Within r2SCAN ΔSCF, an O atom (neighbours Zn at 1.98 Å (which has 4 O), Zn at 2.05 Å (4 O), Zn at 2.09 Å (5 O), In at 2.33 Å (5 O)) in amorphous ternary oxide containing indium and zinc in a mole ratio of 1 to 2 (quenched structure 5, no defects) (remark: not checked against measurements; a learned potential made the glass) is found to have a core-electron binding energy shift ΔCEBE of O 1s from the O mean in the defect-free film of -0.38 eV.
An O atom (bonded to 3 Ti at 2.20 to 2.27 Å and 2 Zr at 2.30 to 2.37 Å; 3.0 Å from the defect's centre; 1.4 Å outside the electrode's outer plane that the polarization points away from) at N on O's site (1.3 Å outside the electrode's outer plane that the polarization points away from) in a stack of TiN(111)/orthorhombic Hf0.5Zr0.5O2/TiN(111) stack with 5.6 additional O atoms per nm² was studied in r2SCAN ΔSCF (remark: atoms' shifts narrowly missed their lab check; one small model of the interface; the oxide has a head-to-head domain wall), where its O 1s binding energy shift with respect to the same atom without the defect equals -0.09 eV.
Within PBEsol ΔSCF on HSE06 geometries, an O atom (bonded to 3 Hf at 1.97 to 2.09 Å; 3.8 Å from the defect's centre; 3.2 Å into the amorphous HfO2 from the other interface) at an O vacancy (charge +1; spin moment 1 μB; 5.5 Å into the amorphous HfO2 from the interface) in a stack of amorphous SiO2 capped with amorphous HfO2 (remark: atoms' shifts narrowly missed their lab check; one small model of the interface; the mean of any spin-split line) is found to have an oxygen 1s binding energy minus its average over the interior of the amorphous HfO2 lacking the defect of -0.04 eV.
Within LAK ΔSCF on r2SCAN geometries, an O atom (neighbours Ga at 1.86 Å (which has 4 O), In at 2.09 Å (5 O), In at 2.12 Å (6 O)) in amorphous In-Ga oxide (In:Ga = 1:1) (defect-free, quenched sample 8) (remark: not checked against measurements; a learned potential made the glass) is found to have a core-electron binding energy shift ΔCEBE of O 1s from the O mean in the defect-free film of 0.05 eV.
An O atom (bonded to 3 Hf at 2.13 to 2.23 Å; 2.4 Å from the defect's centre; 2.5 Å into the amorphous HfO2 from the interface) at an O vacancy (charge 0; 0.4 Å into the amorphous HfO2 from the interface) in a stack of amorphous In3GaZn2O8 capped with amorphous HfO2 was studied in HSE06 ΔSCF (remark: atoms' shifts narrowly missed their lab check; one small model of the interface), where its O 1s binding energy shift with respect to the same atom without the defect equals -0.05 eV.
A hydroxyl's O at an O vacancy holding two H (charge +2) in amorphous phase of In-Ga-Zn-O with 1:1:2 cation stoichiometry was studied in LAK ΔSCF on r2SCAN geometries (remark: a learned potential made the glass; without the cell's charged background, about 0.2 eV higher per unit of positive charge; some sites include a lasting rearrangement of the glass), where its average O 1s binding energy shift of 8 sites with respect to the O average in the defect-free film equals 1.80 eV, its O 1s chemical shift with respect to the average O 1s binding energy in the defect-free film, lowest of 8 sites equals 1.30 eV and its XPS binding-energy shift of O 1s from the oxygen average in the defect-free film (highest value among 8 sites) equals 2.14 eV.
Within PBEsol ΔSCF on r2SCAN+rVV10 geometries, an O atom (bonded to Mo, and to Hf of the surface; one of 2 alike) of intact adsorbed MoO2Cl2 on amorphous HfO2 with 6.7 F atoms/nm² (0.84 nm⁻² coverage) (remark: not checked against measurements; one small patch, and a learned potential made the glass; the surface is metastable, as it has a lower form; at best metastable, as a reacted form is lower; less sure, as electrons probably drifted into a level that the hole pulls down) is found to have an O 1s BE shift (reference: O attached to Mo in MoO2Cl2 vapor) of -0.34 eV.
Within r2SCAN ΔSCF, an O atom (neighbours Ga at 1.96 Å (which has 4 O), Ga at 1.96 Å (4 O), In at 2.19 Å (5 O), Zn at 2.21 Å (5 O); 3.25 Å from the defect) at interstitial H (charge -1; as H on metal; nearest metals In at 1.8 Å, In at 3.0 Å, Ga at 3.1 Å, Ga at 3.2 Å and Ga at 3.2 Å) in amorphous In-Ga-Zn oxide (In:Ga:Zn = 1:4:1) (remark: not checked against measurements; a learned potential made the glass; usually not the lowest form at this charge; includes a lasting rearrangement of the glass; without the cell's charged background, about 0.2 eV higher per unit of positive charge) is found to have a core-electron binding energy shift ΔCEBE of O 1s from the O mean in the defect-free film of 0.19 eV.
An O atom (neighbours Ga at 1.86 Å (which has 4 O), Zn at 1.92 Å (4 O), Zn at 2.05 Å (5 O); 2.64 Å from the defect) at an O vacancy with one H 2.7 Å away (charge -1; as H on metal; the missing O was bonded to 1 In, 1 Ga and 1 Zn; the metals nearest to the vacant site are Zn at 1.8 Å, In at 1.8 Å, In at 2.8 Å, In at 2.9 Å and Ga at 3.1 Å) in amorphous In-Ga-Zn oxide (In:Ga:Zn = 4:2:3) was studied in r2SCAN ΔSCF (remark: not checked against measurements; a learned potential made the glass; metals trap two of the electrons, and in HSE06 such forms are almost never as stable as charge +1; without the cell's charged background, about 0.2 eV higher per unit of positive charge), where its core-electron binding energy shift ΔCEBE of O 1s from the O mean in the defect-free film equals -0.38 eV.
Within PBEsol ΔSCF on HSE06 geometries, an O atom (bonded to 1 H at 0.97 Å, 1 Al at 1.80 Å and 1 Hf at 2.15 Å; bonded to the added H; 0.5 Å into the amorphous HfO2 from the interface) at an O vacancy with added H (charge +3; 1.2 Å into the amorphous HfO2 from the interface) in a stack of amorphous HfO2 on amorphous Al2O3 (remark: atoms' shifts narrowly missed their lab check; one small model of the interface; includes a wider rearrangement of the stack; atoms move off their sites; the passivant doesn't stay bonded at the defect) is found to have an oxygen 1s binding energy minus its average over the interior of the amorphous HfO2 lacking the defect of 2.02 eV, an initial-state component of the O 1s binding-energy shift, referenced to the average peak position inside the pristine a-HfO2 of 0.91 eV and a core-hole screening part of the oxygen 1s XPS peak shift from the mean position inside the defect-free amorphous HfO2 layer of 1.11 eV.
Within r2SCAN ΔSCF, an O atom (of a hydroxyl; neighbours Zn at 1.95 Å (which has 4 O), Zn at 2.07 Å (4 O), Zn at 2.17 Å (4 O); H at 1.011 Å; 1.01 Å from the defect) at interstitial H (charge +1; as a hydroxyl; nearest metals Zn at 2.3 Å, Zn at 2.4 Å, Zn at 2.8 Å, Zn at 2.8 Å and Zn at 2.8 Å) in amorphous ternary oxide containing indium and zinc in a mole ratio of 1 to 5 (remark: a learned potential made the glass; without the cell's charged background, about 0.2 eV higher per unit of positive charge) is found to have a core-electron binding energy shift ΔCEBE of O 1s from the O mean in the defect-free film of 1.35 eV.
Within LAK ΔSCF on r2SCAN geometries, an O atom (neighbours Ga at 1.86 Å (which has 4 O), Ga at 1.88 Å (4 O), Ga at 1.99 Å (5 O)) in amorphous Ga-Zn oxide (Ga:Zn = 1:1) (defect-free, quenched sample 6) (remark: not checked against measurements; a learned potential made the glass) is found to have a core-electron binding energy shift ΔCEBE of O 1s from the O mean in the defect-free film of 0.27 eV.
An O atom (neighbours Ga at 1.82 Å (which has 4 O), Ga at 1.89 Å (4 O), Ga at 2.12 Å (5 O); 2.59 Å from the defect) at an O vacancy (charge 0; the missing O was bonded to 3 Ga; nearest metals Ga at 1.4 Å, Ga at 1.7 Å, Ga at 2.1 Å, Ga at 3.1 Å and Ga at 3.6 Å) in amorphous In-Ga oxide (In:Ga = 1:5) was studied in HSE06 ΔSCF on r2SCAN geometries (remark: not checked against measurements; a learned potential made the glass), where its core-electron binding energy shift ΔCEBE of O 1s from the O mean in the defect-free film equals -0.41 eV.
An O atom (bonded to 1 H at 0.99 Å and 3 Hf at 2.13 to 2.67 Å; bonded to the added H; 2.6 Å into the amorphous HfO2 from the interface) at interstitial H (charge +1; 1.7 Å into the amorphous HfO2 from the interface) in a stack of amorphous HfO2 on amorphous InGaZnO4 was studied in r2SCAN ΔSCF on HSE06 geometries (remark: atoms' shifts narrowly missed their lab check; one small model of the interface), where its oxygen 1s binding energy minus its average over the interior of the amorphous HfO2 lacking the defect equals 1.68 eV.
Within r2SCAN ΔSCF, an O atom (neighbours Ga at 1.84 Å (which has 4 O), Ga at 1.85 Å (4 O), Ga at 1.92 Å (5 O); 3.8 Å from the defect) at interstitial H (charge -1; as H on metal; nearest metals Ga at 1.6 Å, Ga at 2.6 Å, Ga at 2.7 Å, Ga at 2.8 Å and Zn at 2.9 Å) in amorphous ternary oxide containing gallium and zinc in a mole ratio of 5 to 1 (remark: not checked against measurements; a learned potential made the glass; usually not the lowest form at this charge; without the cell's charged background, about 0.2 eV higher per unit of positive charge) is found to have a core-electron binding energy shift ΔCEBE of O 1s from the O mean in the defect-free film of 0.80 eV.
Within r2SCAN ΔSCF on HSE06 geometries, an O atom (bonded to 1 Si at 1.59 Å and 1 Sb at 1.92 Å with an angle of 170°; bonded to the added Sb; 3.8 Å into the amorphous SiO2 from the interface) at a Si dangling bond (backed by three O) with Sb in place of the Si (charge 0; 3.0 Å into the amorphous SiO2 from the interface) in a stack of Si(001) with an overlayer of SiO2 (remark: atoms' shifts narrowly missed their lab check; one small model of the interface) is found to have an O 1s binding energy shift with respect to the same atom without the defect of -0.93 eV.
An O atom (neighbours Ga at 1.84 Å (which has 4 O), Zn at 1.88 Å (4 O), Zn at 1.90 Å (4 O)) in amorphous ternary oxide containing gallium and zinc in a mole ratio of 1 to 2 (quenched structure 5, no defects) was studied in r2SCAN ΔSCF (remark: not checked against measurements; a learned potential made the glass), where its core-electron binding energy shift ΔCEBE of O 1s from the O mean in the defect-free film equals 0.07 eV.
An O atom (bonded to 1 H at 0.97 Å and 2 In at 2.09 to 2.18 Å; bonded to the added H; 2.7 Å into the amorphous In2O3 from the interface) at interstitial H (charge +1; 2.1 Å into the amorphous In2O3 from the interface) in a stack of amorphous In2O3 capped with amorphous HfO2 was studied in HSE06 ΔSCF (remark: atoms' shifts narrowly missed their lab check; one small model of the interface), where its oxygen 1s binding energy minus its average over the interior of the amorphous In2O3 lacking the defect equals 1.78 eV.
Within PBEsol ΔSCF on HSE06 geometries, an O atom (bonded to 1 Zn at 1.98 Å and 3 In at 2.14 to 2.36 Å; 4.6 Å from the defect's centre; 2.5 Å into the amorphous In3GaZn2O8 from the interface) at an O vacancy (charge +2; 5.2 Å into the amorphous In3GaZn2O8 from the interface) in a stack of amorphous In3GaZn2O8 capped with amorphous Al2O3 (remark: atoms' shifts narrowly missed their lab check; one small model of the interface; includes a wider rearrangement of the stack) is found to have an oxygen 1s binding energy minus its average over the interior of the amorphous In3GaZn2O8 lacking the defect of 0.33 eV, an initial-state component of the O 1s binding-energy shift, referenced to the average peak position inside the pristine a-In3GaZn2O8 of 0.48 eV and a core-hole screening part of the oxygen 1s XPS peak shift from the mean position inside the defect-free amorphous In3GaZn2O8 layer of -0.15 eV.
An O atom (bonded to 2 Zn at 1.95 to 1.97 Å and 1 Hf at 2.06 Å; 3.1 Å from the defect's centre; 0.5 Å into the amorphous InGaZn4O7 from the interface) at an O vacancy (charge 0; 2.7 Å into the amorphous InGaZn4O7 from the interface) in a stack of amorphous HfO2 on amorphous InGaZn4O7 was studied in PBEsol ΔSCF on HSE06 geometries (remark: atoms' shifts narrowly missed their lab check; one small model of the interface), where its O 1s binding energy shift with respect to the same atom without the defect equals 0.05 eV, its O 1s binding-energy shift excluding final-state screening, vs. the same atom with no defect equals 0.12 eV and its final-state relaxation contribution to the O 1s BE shift vs. the same atom with no defect equals -0.07 eV.
Within HSE06 ΔSCF on r2SCAN geometries, an O atom (of a hydroxyl; neighbours Zn at 2.03 Å (which has 4 O), Zn at 2.07 Å (5 O), Zn at 2.24 Å (4 O); H at 0.993 Å; 0.99 Å from the defect) at interstitial H (charge -1; as a hydroxyl; nearest metals Zn at 2.2 Å, Zn at 2.3 Å, Zn at 2.3 Å, Zn at 2.4 Å and Zn at 2.5 Å) in amorphous Ga-Zn oxide (Ga:Zn = 1:5) (remark: a learned potential made the glass; it may ionize in a larger cell; metals trap two of the electrons, and in HSE06 such forms are almost never as stable as charge +1; without the cell's charged background, about 0.2 eV higher per unit of positive charge) is found to have a core-electron binding energy shift ΔCEBE of O 1s from the O mean in the defect-free film of 0.72 eV.
Within LAK ΔSCF on r2SCAN geometries, an O atom (bonded to 1 Ti at 1.85 Å and 2 Al at 1.98 to 2.00 Å; bonded to the added Ti; 3.9 Å into the amorphous Al2O3 from the electrode's outer plane) at Ti on Al's site (2.2 Å into the amorphous Al2O3 from the electrode's outer plane) in a stack of amorphous Al2O3 between TiN(001) electrodes with 5.2 more O per nm² (remark: atoms' shifts narrowly missed their lab check; one small model of the interface; the stack has a lower, rebuilt form) is found to have an O 1s binding energy shift with respect to the same atom without the defect of 0.18 eV.
Within r2SCAN ΔSCF, Sn on Al's site in rhombohedral LaAlO3 (space group R-3c) (charge -1, atom: O with 1 Al at 1.80 Å, 1 Sn at 2.18 Å and 3 La at 2.28 to 3.23 Å, 2.2 Å from the defect) (remark: such values missed their lab check) is found to have a change in oxygen 1s binding energy from its perfect-crystal value of -1.06 eV, an initial-state O 1s binding-energy shift with respect to the pristine crystal of -0.72 eV and a final-state term of the O 1s CLS (referenced to the defect-free bulk) of -0.34 eV.
An O atom (bonded to 1 Al at 1.81 Å and 2 Ga at 1.91 Å; 1.9 Å from the defect's centre; 0.3 Å into the amorphous Al2O3 from the interface) at a Ga dangling bond (backed by two As and one O) (charge 0; spin moment 1 μB; 0.5 Å into the GaAs from the interface) in a stack of Al2O3 on the Ga-terminated GaAs(001) surface was studied in PBEsol ΔSCF on HSE06 geometries (remark: atoms' shifts narrowly missed their lab check; one small model of the interface; the mean of any spin-split line), where its oxygen 1s binding energy minus its average over the interior of the amorphous Al2O3 lacking the defect equals -1.21 eV.
Within r2SCAN ΔSCF, an O atom (neighbours In at 2.01 Å (which has 5 O), In at 2.08 Å (5 O), In at 2.09 Å (5 O); 2.44 Å from the defect) at an O vacancy (charge +2; the missing O was bonded to 3 In; nearest metals In at 2.1 Å, In at 2.2 Å, In at 2.4 Å, In at 2.8 Å and In at 3.3 Å) in amorphous In2O3 (a-In2O3) (remark: not checked against measurements; a learned potential made the glass; without the cell's charged background, about 0.2 eV higher per unit of positive charge) is found to have a core-electron binding energy shift ΔCEBE of O 1s from the O mean in the defect-free film of 0.20 eV.
An O atom (neighbours In at 2.05 Å (which has 5 O), In at 2.09 Å (6 O), In at 2.10 Å (4 O); 2.18 Å from the defect) at an O vacancy (charge +2; the missing O was bonded to 4 In; nearest metals In at 2.2 Å, In at 2.4 Å, In at 2.7 Å, In at 2.8 Å and In at 3.5 Å) in amorphous phase of In-Ga-Zn-O with 10:1:1 cation stoichiometry was studied in LAK ΔSCF on r2SCAN geometries (remark: not checked against measurements; a learned potential made the glass; without the cell's charged background, about 0.2 eV higher per unit of positive charge), where its core-electron binding energy shift ΔCEBE of O 1s from the O mean in the defect-free film equals 0.15 eV.
An O atom (in C6H15O3Ti; bonded to C and Ti) of the adsorbed product of the step O-Ti(OiPr)3* + H2O → O-Ti(OH)(OiPr)2* + iPrOH (earlier: Ti(OiPr)4 binds at O-H and loses OiPr as iPrOH) on am-InGaZnO4 with a surface OH concentration of 6.9 per nm² (0.86 nm⁻² coverage) was studied in r2SCAN ΔSCF on r2SCAN+rVV10 geometries (remark: not checked against measurements; one small patch, and a learned potential made the glass; the surface is metastable, as it has a lower form; the product may have lower forms), where its O 1s XPS binding-energy shift w.r.t. O bonded to C and Ti in gas-phase Ti[OCH(CH3)2]4 equals -0.42 eV, its initial-state part of the O 1s shift (relative to O bonded to C and Ti in gaseous Ti(OiPr)4) equals 0.43 eV and its final-state (screening) part of the O 1s shift (relative to O bonded to C and Ti in gaseous Ti(OiPr)4) equals -0.85 eV.
Within HSE06 ΔSCF, an O atom (bonded to 2 Si at 1.61 to 1.63 Å with an angle of 158°; 2.5 Å from the defect's centre; 0.6 Å into the amorphous Si4O5N2 from the interface) at a regular Si-Si bond with added F (charge +1; 0.9 Å into the Si from the interface) in a stack of Si(001) with an overlayer of Si4O5N2 (remark: atoms' shifts narrowly missed their lab check; one small model of the interface) is found to have an oxygen 1s binding energy minus its average over the interior of the amorphous Si4O5N2 lacking the defect of -0.03 eV.
An O atom (neighbours Ga at 1.77 Å (which has 4 O), In at 2.13 Å (4 O), In at 2.14 Å (6 O); 2.95 Å from the defect) at an O vacancy (charge 0; the missing O was bonded to 3 Ga; nearest metals Ga at 1.5 Å, In at 2.2 Å, Ga at 2.8 Å, Ga at 2.9 Å and Ga at 3.4 Å) in amorphous ternary oxide containing indium and gallium in a mole ratio of 1 to 2 was studied in LAK ΔSCF on r2SCAN geometries (remark: not checked against measurements; a learned potential made the glass), where its core-electron binding energy shift ΔCEBE of O 1s from the O mean in the defect-free film equals -0.89 eV.
An O atom (in OH; bonded to H, and to Si of the surface) of reacted H2O (split into OH (on Si) and H (on C)) on bare 4H-SiC(11-20) (coverage 0.93 per nm²) was studied in HSE06 ΔSCF on r2SCAN+rVV10 geometries (remark: not checked against measurements; other products may be lower), where its O 1s BE shift from O with 2 bonded H neighbors in H2O vapor equals -3.43 eV.
Within PBEsol ΔSCF on HSE06 geometries, an O atom (bonded to 1 Ga at 1.97 Å and 2 Hf at 2.05 to 2.11 Å; 2.3 Å from the defect's centre; 1.0 Å into the amorphous HfO2 from the interface at the Ga face (0001) of GaN) at an O vacancy (charge +2; 2.5 Å into the amorphous HfO2 from the interface at the Ga face (0001) of GaN) in a stack of HfO2 on GaN(0001) (remark: atoms' shifts narrowly missed their lab check; one small model of the interface) is found to have an O 1s binding energy shift with respect to the same atom without the defect of 0.64 eV, an O 1s binding-energy shift excluding final-state screening, vs. the same atom with no defect of 0.73 eV and a final-state relaxation contribution to the O 1s BE shift vs. the same atom with no defect of -0.09 eV.
An O atom (bonded to 2 Si at 1.64 to 1.74 Å with an angle of 148°; 1.7 Å from the defect's centre; 0.2 Å into the amorphous HfO2 from the interface) at a Si dangling bond (backed by two Si and one O) (charge -1; 0.1 Å into the Si from the interface) in a stack of Si(001) with an overlayer of HfO2 was studied in PBEsol ΔSCF on HSE06 geometries (remark: atoms' shifts narrowly missed their lab check; one small model of the interface), where its O 1s binding energy shift with respect to the same atom without the defect equals -0.78 eV, its O 1s binding-energy shift excluding final-state screening, vs. the same atom with no defect equals -0.57 eV and its final-state relaxation contribution to the O 1s BE shift vs. the same atom with no defect equals -0.21 eV.